Simulation summary

r2SCAN run on Ga₂Cu₃ScO₆ in C2/m finished: computed minimum direct band gap = 1.767 eV
HSE06@PBE run on wurtzite BeTe, +0.75% uniaxial deformation along [112̄0] finished: computed minimum direct band gap = 3.486 eV; vs experimental value: unstrained BeTe (F-43m): smallest direct gap 4.1 eV (298 K)